DFT results

Cl on O's site in amorphous Ga-Zn oxide (Ga:Zn = 2:1), at an O site originally bonded to Ga at 1.83 Å, Ga at 1.84 Å, Zn at 2.02 Å / HISS (remark: a learned potential made the glass; not checked against measurements; one site in one model; includes a lasting rearrangement of the glass) / incorporation energy of ½Cl2 into the O vacancy (initial charge 0, final charge +1, Fermi energy at the CBM, negative if exothermic) -1.54 eV / incorporation energy of ½Cl2 into the O vacancy (initial charge +2, final charge +1, Fermi energy at the CBM, negative if exothermic) -3.71 eV
single Cl-for-O substitution in amorphous-phase Ga2O3, at an O site originally bonded to Ga at 1.81 Å, Ga at 1.89 Å, Ga at 1.90 Å / HISS (remark: a learned potential made the glass; not checked against measurements; one site in one model; includes a lasting rearrangement of the glass) / incorporation energy of ½Cl2 into the O vacancy (initial charge 0, final charge +1, Fermi energy at the CBM, negative if exothermic) -0.32 eV
F dopant at the O site of amorphous In-Ga-O with cation ratio In:Ga = 1:5, at an O site originally bonded to Ga at 1.84 Å, Ga at 1.90 Å, Ga at 1.98 Å / HISS (remark: a learned potential made the glass; not checked against measurements; one site in one model) / incorporation energy of ½F2 into the O vacancy (initial charge +2, final charge +1, Fermi energy at the CBM, negative if exothermic) -4.32 eV
Cl on O's site in amorphous InGaZnO4, at an O site originally bonded to Zn at 1.91 Å, In at 2.16 Å, In at 2.16 Å, In at 2.29 Å / HISS (remark: a learned potential made the glass; not checked against measurements; one site in one model) / incorporation energy of ½Cl2 into the O vacancy (initial charge 0, final charge +1, Fermi energy at the CBM, negative if exothermic) -1.39 eV / incorporation energy of ½Cl2 into the O vacancy (initial charge +2, final charge +1, Fermi energy at the CBM, negative if exothermic) -2.95 eV